DFT results

formula & system & method & remark & C_Q(¹⁷O) [MHz] \\
\hline
low-density non-crystalline InGaZnO4 (mass density 5.24 g/cm³) & O atom (bonded to 2 Ga and 1 Zn; 3.95 Å from the defect) at interstitial H (charge +1; as a hydroxyl; nearest metals In at 2.6 Å, Zn at 2.6 Å, Ga at 2.7 Å, In at 2.8 Å and Zn at 2.8 Å) & HSE06 on r2SCAN geometries & such values missed their lab check; a learned potential made the glass & 5.63 \\